Computed values

r2SCAN meta-GGA gives Pd8Pt4Te5 in I4/m a density of 12.28 g/cm³, an E_compound − E_competing phases of 119 meV/atom, a cohesive energy E_c of 4.09 eV/atom and an electronic DOS g(E_F) of 0.44 per eV per atom.

r2SCAN meta-GGA gives KPtBi in P2_13 a volume per atom of 32.2 Å³/atom.

r2SCANh gives Na3GaGeO5 in Pna2_1 a formation energy of -1.98 eV/atom.

DFT (PBE) gives CaGaSiH in P3m1 a density of 3.34 g/cm³, an E_compound − E_competing phases of 32 meV/atom and a cohesive energy E_c of 3.22 eV/atom.

r2SCAN meta-GGA predicts that Lu2Co3Ir in P6_3/mmc (spin-paired calculation) has a volume per atom of 14.7 Å³/atom.

r2SCAN+rVV10 gives La2MgSb4 in P-4m2 a net magnetization of 0.00 Bohr magnetons per atom.

HSE06 hybrid DFT gives LaCuS2 in P2_1/c a theoretical E_g of 2.20 eV.

r2SCAN meta-GGA gives NaRhGeO4 in Imma a theoretical E_g of 1.92 eV.